PBEsol gives a (100)-oriented Ag8As surface (#139) (13.0 Å thick layer) a vacuum work function of 4.22 eV.
r²SCAN predicts that a (10-10)-oriented CoSn8 surface (#189) (6.9 Å thick layer) has a vacuum work function of 4.19 eV.
r2SCAN+rVV10 predicts that a (010)-oriented Ni3Te2Se4 surface (#12) (7.3 Å thick layer) has a vacuum work function of 5.15 eV.
PBEsol gives a (11-20)-oriented Ru3Rh3Co surface (#160) (6.6 Å thick layer) a vacuum work function of 4.52 eV.
PBEsol predicts that the (0001) surface of Pd3In (P63/mmc) (9.1 Å film) has a vacuum work function of 4.95 eV.
HSE06 gives a (100)-oriented BaPtPdIn2 surface (#129) (4.7 Å thick layer) a vacuum work function of 2.82 eV.
HISS gives a (100)-oriented CaPdCuGa2 surface (#119) (8.5 Å thick layer) a vacuum work function of 3.82 eV.
r²SCAN gives a (110)-oriented Pd2InAl surface (#123) (8.6 Å thick layer) a vacuum work function of 4.65 eV.